Computed values

r2SCAN gives the (010) facet of orthorhombic ordered Sn0.5Si0.5O2 [Cmmm] (6.4 Å film) an ionization energy of 7.84 eV.

PBEsol predicts that the neutral Se vacancy (V_Se) in rhombohedral germanium selenide (32-atom cell, Ge-rich) has a formation energy of 1.65 eV.

PBEsol gives the (10-11) facet of hexagonal lanthanum oxide [P-3m1] (11.8 Å film) an ionization energy of 2.20 eV.

r2SCAN predicts that the (100) facet of orthorhombic Cu3Sn [Pmmn] (8.7 Å film) (remark: doubtful: it includes the strain energy of another functional's geometry) has a surface energy of 1.04 J/m2.